Calculations on Cs₂HgF in #12 with r²SCAN+rVV10 yield an interband ε2 at 0.5 eV of 2.9, an interband ε2 at 0.75 eV of 3.7, an interband ε2 at 1 eV of 2.7, an interband ε2 at 1.25 eV of 3.2, an interband ε2 at 1.5 eV of 3.1 and an interband ε2 at 2 eV of 2.0.
Calculations on Ag₂Ga₂Bi in #139 with DFT-r2SCAN yield an interband ε2 at 0.5 eV of 51, an interband ε2 at 0.75 eV of 41, an interband ε2 at 1 eV of 37, an interband ε2 at 1.25 eV of 41, an interband ε2 at 1.5 eV of 36 and an interband ε2 at 2 eV of 24.
Calculations on CaIr₂Al₄ in #62 with DFT-r2SCAN yield an interband ε2 at 3 eV of 8.7 and an interband ε2 at 5 eV of 5.5.
With DFT-r2SCAN, we obtain for LaNiCuAl₂ in #129 an interband ε2 at 3 eV of 10 and an interband ε2 at 5 eV of 8.6.
Calculations on TiPdAuIn in #216 with DFT-r2SCAN yield an interband ε2 at 0.5 eV of 24, an interband ε2 at 0.75 eV of 39, an interband ε2 at 1 eV of 34, an interband ε2 at 1.25 eV of 17, an interband ε2 at 1.5 eV of 13 and an interband ε2 at 2 eV of 12.
Calculations on HfNiGe₂ in #129 with DFT-r2SCAN yield an interband ε2 at 3 eV of 13 and an interband ε2 at 5 eV of 10.
With DFT-r2SCAN, we obtain for Zr₃Ni₄ in #148 an interband ε2 at 3 eV of 16 and an interband ε2 at 5 eV of 9.0.
With DFT-r2SCAN, we obtain for Ca₂MgZn₂ in #71 an interband ε2 at 3 eV of 4.1 and an interband ε2 at 5 eV of 3.4.
Calculations on Ag₄Ga₃ in #148 with DFT-r2SCAN yield an interband ε2 at 3 eV of 9.2 and an interband ε2 at 5 eV of 3.3.
With DFT-r2SCAN, we obtain for Sc₅IrAl₄ in #123 an interband ε2 at 3 eV of 14 and an interband ε2 at 5 eV of 7.9.
Calculations on Fe2MnSn in I4mm with DFT-r2SCAN yield an interband ε2 at 3 eV of 15 and an interband ε2 at 5 eV of 8.8.
Calculations on ScTi₂Ru in #71 with DFT-r2SCAN yield an interband ε2 at 0.5 eV of 47, an interband ε2 at 0.75 eV of 32, an interband ε2 at 1 eV of 29, an interband ε2 at 1.25 eV of 21, an interband ε2 at 1.5 eV of 25 and an interband ε2 at 2 eV of 29.
Calculations on Nb2VB6 in P6/mmm with DFT-r2SCAN yield an interband ε2 at 3 eV of 10 and an interband ε2 at 5 eV of 9.7.
Calculations on Sc₄Ir₂Au in #166 with DFT-r2SCAN yield an interband ε2 at 0.5 eV of 33, an interband ε2 at 0.75 eV of 23, an interband ε2 at 1 eV of 28, an interband ε2 at 1.25 eV of 22, an interband ε2 at 1.5 eV of 22 and an interband ε2 at 2 eV of 18.
Calculations on Nb₂NiIr₅ in #38 with DFT-r2SCAN yield an interband ε2 at 0.5 eV of 87, an interband ε2 at 0.75 eV of 46, an interband ε2 at 1 eV of 35, an interband ε2 at 1.25 eV of 29, an interband ε2 at 1.5 eV of 31 and an interband ε2 at 2 eV of 32.
Calculations on Rh₂MnSi in #123 with DFT-r2SCAN yield an interband ε2 at 0.5 eV of 13, an interband ε2 at 0.75 eV of 19, an interband ε2 at 1 eV of 45, an interband ε2 at 1.25 eV of 31, an interband ε2 at 1.5 eV of 28 and an interband ε2 at 2 eV of 29.